Computed values

Hf4Ti2Si3Ge (Amm2) was studied in DFT (LDA) (remark: doubtful: it includes the strain energy of another functional's geometry), where its energy of mixing from Hf2TiSi2 and Hf2TiGe2 in the P4/mbm structure equals 0.677 meV/atom.